{"compound": "cerium diphosphide", "space_group": "P21/c", "system": "(010) face, 6.2 Å slab", "method": "PBEsol", "calculated band gap [eV]": 0.0}
{"compound": "NiPtSn", "space_group": "P21/m", "method": "r²SCAN", "calculated band gap [eV]": 0.0}
{"compound": "Au2Ni3Sn2", "space_group": "R-3m", "system": "(0001) face, 13.5 Å slab", "method": "HSE06", "calculated band gap [eV]": 0.0}
{"compound": "Mg3Y3Au2Cu", "space_group": "P-62m", "system": "(10-10) surface, 6.5 Å film", "method": "HSE06", "calculated band gap [eV]": 0.0}
{"compound": "Pb2SrCaTe4", "space_group": "P2/m", "method": "HSE06", "calculated band gap [eV]": 2.1}
{"compound": "ZnInGaSnN4", "space_group": "Pm", "method": "M06-SX", "calculated band gap [eV]": 0.9}
{"compound": "LaPtRhGe2", "space_group": "P4/nmm", "method": "BEEF-vdW", "calculated band gap [eV]": 0.0}
{"compound": "Sn2ZnO3", "space_group": "Pmn21", "method": "HSE06", "calculated band gap [eV]": 1.9}